Calculations on the Ga-vacancy pair (GaZn–VIn) in IGZO (InGaZnO4) (P2/m) (cation-ordered structure, In site coordinated by 6 O, average distance 2.19 Å, total magnetic moment 2 μB for q = +2 and 1 μB for q = +1) with HSE06 (remark: the same atoms are lower as another defect; such values missed their lab check) yield an effective phonon energy (charge +2, along the +2/+1 configuration coordinate) of 27 meV, a relaxation energy (charge +1, from the geometry of charge +2) of 1.20 eV, a Huang Rhys factor (charge +1, from the geometry of charge +2) of 32, an effective phonon energy (charge +1, along the +2/+1 configuration coordinate) of 33 meV and an emission width at 0 K (electron capture at charge +2) of 0.50 eV.
Calculations on Be on Ga's site next to a vacancy of Ga in zinc-blende GaAs (F-43m) (net spin 0 μB at charge 0 and 1 μB at charge -1, in a metastable form at charge -1) with HSE06 (remark: the same atoms are lower as another defect; the spin is unsure; may be a broken-symmetry spin state; such values missed their lab check) yield an effective phonon energy (charge 0, along the 0/-1 configuration coordinate) of 9 meV, a relaxation energy (charge -1, from the geometry of charge 0) of 0.24 eV, a Huang Rhys factor (charge -1, from the geometry of charge 0) of 20, an effective phonon energy (charge -1, along the 0/-1 configuration coordinate) of 12 meV and an emission width at 0 K (electron capture at charge 0) of 0.10 eV.
With HISS, we obtain for Fe on Ga's site next to interstitial F in wurtzite GaN (P63mc) (net spin 3 μB at charge +1 and 4 μB at charge 0, in a metastable form at charge +1) (remark: the same atoms are lower as another defect; the pair isn't bound at some charges; such values missed their lab check) an effective phonon energy (charge +1, along the +1/0 configuration coordinate) of 25 meV, a relaxation energy (charge 0, from the geometry of charge +1) of 0.76 eV, a Huang Rhys factor (charge 0, from the geometry of charge +1) of 17, an effective phonon energy (charge 0, along the +1/0 configuration coordinate) of 40 meV and an emission width at 0 K (electron capture at charge +1) of 0.32 eV.